Calculations on cubic VNi7 (Fm-3m) with r2SCAN (remark: doubtful) yield a bulk modulus B0 of 217 GPa.
With PET-OMat-S (machine-learned potential), we obtain for tetragonal Pt5ZnSi (P4/mmm) a bulk modulus B0 of 197 GPa.